First-principles data

LAK on r²SCAN geometries predicts that an O atom (bonded to 1 In and 2 Ga; 2.76 Å from the defect) at an O vacancy (charge 0; the missing O was bonded to 1 Ga and 2 Zn; nearest metals Zn at 1.4 Å, Zn at 1.6 Å, Ga at 1.6 Å, Zn at 3.5 Å and Ga at 3.6 Å) in amorphous InGaZnO4 of low density (5.24 g/cm³) (remark: such values missed their lab check; a learned potential made the glass) has an electric quadrupole coupling constant C_Q of the O-17 nucleus of 4.95 MHz.